First-principles data

Task: estimate the rev-vdW-DF2 result for SiCl2 adsorbed on Si-terminated tetragonal MoSi2(112) precovered with 3.2 CH per nm² (1.24 nm² surface supercell) (remark: the surface itself rearranges).
Answer: shortest bond from adsorbate Si to surface Si 2.41 Å and longest Cl-Si bond length within the adsorbate 2.11 Å

Q: What does rev-vdW-DF2 give for ring fragment cyclo[CH(SiH₂)CHCHCHCH] adsorbed on the Si-terminated NiSi₂(111) facet?
A: The shortest bond from adsorbate Si to surface Si is 2.31 Å, the shortest bond from adsorbate C to surface Si is 2.01 Å, the Si-H bond length within the adsorbate is 1.50 Å, the Si-C bond length within the adsorbate is 1.90 Å and the longest C-C bond length within the adsorbate is 1.56 Å.